First-principles data

formula	space group	functional	states at the Fermi level [per eV per atom]
Ti4C2P	Cmcm, no. 63	r2SCAN	0.36
CoCa2C4	Ibam, no. 72	r2SCAN	0.098
Cu4PtLa	P-6m2, no. 187	r2SCAN	0.43
Au3CuBa2As4	P-4m2, no. 115	r2SCAN	0.41
SnIr4La2As3	P-4m2, no. 115	r2SCAN	0.56
AuEu3	Pnma, no. 62	r2SCAN	1.05
Pd3Ti2	Cmcm, no. 63	r2SCAN	0.67
Cu4PtY5	P4/mmm, no. 123	r2SCAN	0.59
CuPtCoTi	Pmmm, no. 47	r2SCAN	0.27
Y2Pd3Si5	Ibam	r2SCAN	0.24
Au12Mg3Sc	P4/mmm, no. 123	r2SCAN	0.34
Zn3PtRh2	P4/mmm, no. 123	r2SCAN	0.33